Calculated properties

Calculations on the gas-phase reaction NiCp2 → NiCp + Cp with PBE0-D3(BJ) yield a d(Ni-C) to the leaving ligand in the reactant of 2.182 Å, a total Wiberg-Mayer bond index to the leaving ligand of 0.90, a Bader charge of the leaving ligand in the reactant of -0.42 e and an electronic dissociation energy to unrelaxed fragments of 387 kJ mol⁻¹.